Computed values

formula  space group  case  method  result
Ga5As4Sb  I-4  on the lattice of In5As4Sb  r2SCAN  mean distance to the nearest neighbour 2.656 Å; mean distance from the Ga site to its 4 nearest neighbours 2.685 Å
Au3W2Nb  P4/mmm  using the NbW2Ir3 cell parameters  r2SCAN  mean distance to the nearest neighbour 2.771 Å; mean distance from the Au site to its 12 nearest neighbours 2.781 Å
Ga2MgSe2Te2  C2  +2% (100) biaxial strain, out-of-plane dimension fixed  r2SCAN  mean distance to the nearest neighbour 2.530 Å; shortest distance from Mg to its first shell of neighbours 2.632 Å; longest distance from Mg to its first shell of neighbours 2.832 Å
rhombohedral NbLiO3  R3c  shear strain of +3.6% between the [0001] and [1-100] directions  r2SCAN  mean distance to the nearest neighbour 1.901 Å; shortest distance from Nb to its first shell of neighbours 1.855 Å; longest distance from Nb to its first shell of neighbours 2.209 Å
D019 SnNi3  -  +1.6% (0001) biaxial strain, out-of-plane dimension fixed  r2SCAN  mean distance to the nearest neighbour 2.566 Å; shortest distance from Sn to its first shell of neighbours 2.650 Å; longest distance from Sn to its first shell of neighbours 2.665 Å
Rh2Cr  P6_3/mmc  +2% (11-20) biaxial strain, out-of-plane dimension fixed  r2SCAN  mean distance to the nearest neighbour 2.546 Å; shortest distance from Cr to its first shell of neighbours 2.546 Å; longest distance from Cr to its first shell of neighbours 2.692 Å
Cu2Sc  P6/mmm  using the ScZn2 cell parameters  r2SCAN  mean distance to the nearest neighbour 2.644 Å; mean distance from the Cu site to its 3 nearest neighbours 2.489 Å
TiPb2S3Se3  P3m1  on the lattice of TiSn2S3Se3  r²SCAN+D3(BJ)  mean distance to the nearest neighbour 2.622 Å; mean distance from the Pb site to its 6 nearest neighbours 2.698 Å